Within GGA-PBEsol, C1 Ge3 Si4 (space group P-43m) is found to have an aggregate compressional wave velocity V$_P$ of 6.851 km s⁻¹, an isotropic aggregate V$_S$ of 4.006 km s⁻¹ and a Debye characteristic temperature from elastic data of 504.0 K.
Within GGA-PBEsol, a P-for-C substitution (site 2 of 7) in C7 Hf1 Nb2 Ta4 (space group R3m) (4.76% P-doped) is found to have a DOS near E$_F$ (about ±0.4 eV) of 0.315 states/eV per atom.
A (11-20) slab of As2 B1 In1 (space group P3m1) (t$_{film}$ = 5.6 Å) was studied in GGA-PBE, where its workfunction equals 4.73 eV.
Within GGA-PBE, a Ga-for-Si substitution (site 3 of 11) in Si11 Sn1 (space group Cm) (substitution level 1/33) is found to have a calculated HOMO-LUMO gap of 0.000 eV.
Within GGA-PBEsol, a sheet of GeSSe is found to have an a of 3.479 Å, a mean nearest-neighbour (NN) spacing of 2.464 Å, a vertical height h between the lowest and highest atoms of 2.904 Å and a Ge–neighbour distance averaged over the 6 closest atoms of 2.479 Å.
Within r²SCAN, a (010) slab of As1 In4 P3 (space group Cm) (t$_{film}$ = 8.4 Å) is found to have a calculated E$_g$ (direct) of 1.734 eV.
A sheet of PdPtCl4 (space group Pc) (1 layer) was studied in GLLB-SC, where its calculated band gap equals 2.35 eV.
Within DFT-LDA, a (001) slab of rock-salt AlN (t$_{film}$ = 10.1 Å) (remark: doubtful: it includes the strain energy of another functional's geometry) is found to have a surface energy γ of 1.71 J m-2.